{"compound": "Si(111):CH3 (one CH3 bound to each first-layer Si)", "system": "etch step (*Si)3Si(CH3) + HCl(g) → (*Si)2SiCl(CH3) + *SiH (HCl breaking the Si-Si back bond), 1.15 nm² cell", "method": "transition-state theory on HSE06-D3(BJ)//r²SCAN+rVV10 with a CCSD(T) cluster correction", "remark": "r2SCAN+rVV10 missed its lab check on barriers", "log10 of the rate of crossing the barrier in s⁻¹ (from the gas at 1 Torr, per free site, 25 °C)": -36.0, "log10 of the rate of crossing the barrier in s⁻¹ (from the gas at 1 Torr, per free site, 250 °C)": -19.5, "log10 of the rate of crossing the barrier in s⁻¹ (from the gas at 1 Torr, per free site, 600 °C)": -10.6, "log10 of the rate constant of crossing the barrier in s⁻¹ (from the adsorbed state, 25 °C)": -28.9}
{"compound": "α-cristobalite SiO2(101) surface with 4.9 single silanols/nm²", "system": "etch step (*O)3SiF + CHF3(g) → (*O)2SiF2 + *OCHF2 (CHF3 breaking the Si-O back bond), 1.63 nm² cell", "method": "transition-state theory on HSE06-D3(BJ)//r²SCAN+rVV10", "remark": "r2SCAN+rVV10 missed its lab check on barriers", "log10 of the rate of crossing the barrier in s⁻¹ (from the gas at 1 Torr, per free site, 25 °C)": -45.9, "log10 of the rate of crossing the barrier in s⁻¹ (from the gas at 1 Torr, per free site, 250 °C)": -25.5, "log10 of the rate of crossing the barrier in s⁻¹ (from the gas at 1 Torr, per free site, 600 °C)": -14.4, "log10 of the rate constant of crossing the barrier in s⁻¹ (from the adsorbed state, 25 °C)": -39.7, "log10 of the rate constant of crossing the barrier in s⁻¹ (from the adsorbed state, 250 °C)": -17.5, "log10 of the rate constant of crossing the barrier in s⁻¹ (from the adsorbed state, 600 °C)": -5.7}